Simulation summary

At the PET-OMat-S (machine-learned potential) level, In$_{2}$AsPSe$_{6}$Te$_{2}$ [P1] shows a Hill-averaged shear modulus G$_{H}$ of 6.95 GPa, an E$_{Hill}$ of 17.62 GPa, a Poisson's ratio (Voigt–Reuss–Hill average) of 0.268, a longitudinal sound velocity v$_{l}$ (polycrystalline) of 2.190 km s⁻¹, an isotropic aggregate V$_{S}$ of 1.232 km s⁻¹ and a Debye temperature from elastic wave velocities of 128.3 K.

According to DFT-PBEsol, Ba2ZrTiSe6 [Fm-3m] has a Hill-averaged shear modulus G$_{H}$ of 29.99 GPa, an E$_{Hill}$ of 78.18 GPa, a C$_{11}$ of 117.8 GPa, a C$_{12}$ of 40.69 GPa, a C$_{44}$ of 25.33 GPa and a Poisson's ratio (Voigt–Reuss–Hill average) of 0.304.